Calculated properties

CdHg2S3 [#156], (11-20) facet, 4.2 Å film
functional: GGA-PBEsol
CBM depth below vacuum: 4.21 eV

indium(I) iodide (InI) [#63], (001) facet, 9.4 Å film
functional: HSE
CBM depth below vacuum: 3.28 eV

P-gold(I) bromide, 2D sheet, 3 layers
functional: PBE+D3(BJ)
CBM depth below vacuum: 3.69 eV

CuPt-type InGaAs2, (11-20) facet, 6.3 Å film
functional: GGA-PBE
CBM depth below vacuum: 4.52 eV

zirconium disulfide (ZrS2) [#164], 2D sheet, 1 layer
functional: PBE+D3(BJ)
CBM depth below vacuum: 5.29 eV

orthorhombic zinc germanium nitride [#33], (010) facet, 9.6 Å film
functional: PBEsol+D3
CBM depth below vacuum: 4.44 eV

Al5PAs4 [I-4m2], (100) surface, 8.0 Å film
functional: HSE
CBM depth below vacuum: 4.07 eV

3C-silicon carbide [#216], (110) facet, 7.7 Å film, hydrogen-capped
functional: HSE06@PBE
CBM depth below vacuum: 2.72 eV